We ran PBEsol on AgInCuSn intermetallic (space group Pm) (P = 4.5 GPa) and found that its length of lattice vector a is 5.396 Å, its cell length b is 4.188 Å, its unit cell dimension c is 6.554 Å, its ρ is 9.084 g cm⁻³, its mean nearest-neighbour distance is 2.675 Å and its shortest Ag–neighbor distance in the first coordination shell is 2.653 Å.